DFT results

Sr2Pd4SnBi3 (P-4m2)
functional: r²SCAN+rVV10
states at the Fermi level per eV per atom of its element (Sr 4d): 0.41
states at the Fermi level per eV per atom of its element (Pd 4d): 0.32
states at the Fermi level per eV per atom of its element (Sn 5s): 0.11
states at the Fermi level per eV per atom of its element (Sn 5p): 0.53
states at the Fermi level per eV per atom of its element (Bi 6s): 0.054
states at the Fermi level per eV per atom of its element (Bi 6p): 0.56

Sc4C2Sb (Cmcm)
functional: DFT (r2SCAN)
states at the Fermi level per eV per atom of its element (Sc 3d): 0.45
states at the Fermi level per eV per atom of its element (C 2p): 0.040
states at the Fermi level per eV per atom of its element (Sb 5s): 0.003
states at the Fermi level per eV per atom of its element (Sb 5p): 0.23